{"formula": "V_O filled by one H in amorphous In-Zn-O, In:Zn = 1:3", "case": "mean over 3 sites with 4 Zn around the site", "xc": "DFT-HSE06", "remark": "a learned potential made the glass; not checked against measurements; in r2SCAN it would probably ionise first at some sites", "lowest single-hop barrier (charge +1, from H on metal to a hydroxyl) [eV]": 1.38}
{"formula": "H at an interstitial site in amorphous Ga-Zn oxide (Ga:Zn = 1:5 at. ratio)", "case": "mean over sites", "xc": "DD-PBE0", "remark": "a learned potential made the glass; not checked against measurements; a larger cell would probably lower r2SCAN's barrier at most sites", "lowest single-hop barrier (charge -1, from H on metal to a hydroxyl) [eV]": 1.13}
{"formula": "interstitial H2 molecule in a-InZnO with In:Zn = 1:1", "case": "mean over sites beside voids", "xc": "DD-PBE0", "remark": "a learned potential made the glass; not checked against measurements", "lowest single-hop barrier (charge 0, from H2 to one H on metal and a hydroxyl) [eV]": 0.42, "lowest single-hop barrier (charge 0, H2 moves to another place) [eV]": 1.09}
{"formula": "an interstitial H2 molecule in amorphous In-Ga-Zn oxide (In:Ga:Zn = 1:4:1)", "case": "mean over sites beside voids", "xc": "DFT-HSE06", "remark": "a learned potential made the glass; not checked against measurements", "lowest single-hop barrier (charge 0, H2 moves to another place) [eV]": 1.12, "lowest single-hop barrier (charge 0, from H2 to one H on metal and a hydroxyl) [eV]": 0.79}
{"formula": "V_O filled by one H in amorphous In-Ga-O, In:Ga = 1:2", "case": "mean over 3 sites with 1 In + 3 Ga around the site", "xc": "DFT-HSE06", "remark": "a learned potential made the glass; not checked against measurements", "lowest single-hop barrier (charge +1, from H on metal to a hydroxyl) [eV]": 1.41}
{"formula": "low-density amorphous InGaZnO4 (4.75 g/cm³) with an O vacancy", "case": "mean over 3 sites with 3 In around the O site", "xc": "DFT-HSE06", "remark": "a learned potential made the glass; not checked against measurements", "lowest single-hop barrier (charge +2, the vacancy moves) [eV]": 0.42}
{"formula": "V_O filled by one H in amorphous In-Ga-O, In:Ga = 2:1", "case": "mean over 3 sites with 2 In + 2 Ga around the site", "xc": "DFT-HSE06", "remark": "a learned potential made the glass; not checked against measurements; in r2SCAN it would probably ionise first at some sites", "lowest single-hop barrier (charge +1, from H on metal to a hydroxyl) [eV]": 1.37}
{"formula": "interstitial H in amorphous Ga-Zn oxide (Ga:Zn = 2:1)", "case": "mean over sites", "xc": "HSE06 (relaxed in HSE06)", "remark": "a learned potential made the glass; not checked against measurements; in r2SCAN it would probably ionise first at some sites", "lowest single-hop barrier (charge -1, H moves among the metals) [eV]": 0.85}
{"formula": "O vacancy occupied by two H in amorphous Ga-Zn oxide with Ga:Zn = 1:1", "case": "mean over sites", "xc": "DFT-HSE06", "remark": "a learned potential made the glass; not checked against measurements", "lowest single-hop barrier (charge 0, H moves among the metals) [eV]": 1.03, "lowest single-hop barrier (charge 0, from two H on metals to H2) [eV]": 1.44, "lowest single-hop barrier (charge 0, from two H on metals to one H on metal and a hydroxyl) [eV]": 1.57}
{"formula": "oxygen vacancy in amorphous indium–gallium oxide (In:Ga atomic ratio 1:5)", "case": "mean over sites", "xc": "DD-PBE0", "remark": "a learned potential made the glass; not checked against measurements", "lowest single-hop barrier (charge +2, the vacancy moves) [eV]": 0.72}
{"formula": "V_O in a-In-Ga-Zn-O (In:Ga:Zn = 4:2:3)", "case": "mean over 3 sites with 2 In + 1 Ga + 1 Zn around the O site", "xc": "DFT-HSE06", "remark": "a learned potential made the glass; not checked against measurements", "lowest single-hop barrier (charge +2, the vacancy moves) [eV]": 0.50}
{"formula": "H at an interstitial site in amorphous In-Zn oxide (In:Zn = 1:2 at. ratio)", "case": "mean over sites", "xc": "HSE06 (relaxed in HSE06)", "remark": "a learned potential made the glass; not checked against measurements", "lowest single-hop barrier (charge +1, the proton moves to another O) [eV]": 0.81}